Computed values

- bare (111)-oriented copper surface, surface Cu atom (bonded to 9 Cu, and to As of the adsorbate; level with the adsorbate-free surface's top heavy atom; one of 3 alike) beside reacted AsCl3 (split into As (on Cu) and 3 × Cl (on Cu)), coverage 1.14 per nm²: RPBE ΔSCF on r2SCAN+rVV10 geometries (remark: its lab check passed, but had no case like this; other products may be lower) Cu 2p3/2 binding energy (referenced to the Fermi level, calibrated to one measured line) 932.93 eV, XPS chemical shift of Cu 2p3/2 from the substrate component 0.12 eV